gaseous TiCl(NH2)2, name: diamidochlorotitanium
functional: CCSD(T)//ωB97X-D3(BJ)
remark: not checked against measurements
adiabatic ionization energy: 7.17 eV

gaseous CF3N
functional: ωB97M-V//ωB97X-D3(BJ)
remark: not checked against measurements
adiabatic ionization energy (the cation is rearranged): 11.07 eV

gaseous c-C3F6O, name: hexafluoropropylene oxide
functional: ωB97M-V//ωB97X-D3(BJ)
remark: not checked against measurements
adiabatic ionization energy (the cation is rearranged): 10.68 eV
adiabatic electron affinity (the anion is rearranged): 1.76 eV

gaseous Ta(NH2)2, name: diamidotantalum
functional: PBE0-D3(BJ)//ωB97X-D3(BJ)
remark: not checked against measurements; a ground state's spin is unsure
adiabatic ionization energy: 6.23 eV

gaseous MoCl4(SMe2), name: tetrachloro(dimethyl sulfide)molybdenum
functional: ωB97M-V//ωB97X-D3(BJ)
remark: not checked against measurements
adiabatic ionization energy: 8.40 eV

gaseous SiCl2Br, name: bromodichlorosilyl radical
functional: PBE0-D3(BJ)//ωB97X-D3(BJ)
adiabatic ionization energy: 7.85 eV

gaseous Mo(CO)(CNMe), name: carbonyl(methyl isocyanide)molybdenum
functional: CCSD(T)//ωB97X-D3(BJ)
remark: not checked against measurements; a large triples correction; a ground state's spin is unsure
adiabatic ionization energy: 5.63 eV

gaseous CH2CHCHCH
functional: ωB97M-V//ωB97X-D3(BJ)
remark: not checked against measurements
adiabatic ionization energy (the cation is rearranged): 6.84 eV

gaseous AlH2(NHMe), name: dihydrido(methylamido)aluminium
functional: CCSD(T)//ωB97X-D3(BJ)
remark: not checked against measurements
adiabatic ionization energy: 8.74 eV

gaseous Fe(chd)(CO)2, name: dicarbonyl(1,3-cyclohexadiene)iron
functional: B2GP-PLYP-D3(BJ)//ωB97X-D3(BJ)
remark: not checked against measurements; a ground state's spin is unsure
adiabatic ionization energy: 6.94 eV

gaseous Fe(CO)2(SMe2), name: dicarbonyl(dimethyl sulfide)iron
functional: ωB97M-V//ωB97X-D3(BJ)
remark: not checked against measurements; a ground state's spin is unsure
adiabatic ionization energy: 5.65 eV

gaseous YH(OEt), name: ethoxohydridoyttrium
functional: ωB97M-V//ωB97X-D3(BJ)
remark: not checked against measurements
adiabatic ionization energy: 5.62 eV